With r2SCAN+D3(BJ), we obtain for tetragonal TeO<sub>2</sub> (P4<sub>2</sub>/mbc) a density of 5.457 g/cm³, a mean distance to the nearest neighbour of 1.874 Å, a lattice constant a of 8.526 Å, a lattice constant c of 5.344 Å and a mean distance from the Te site to its 3 nearest neighbours of 1.906 Å. In the lab, TeO2 (tetragonal 422, P41212) shows a density of 5990 kg/m³.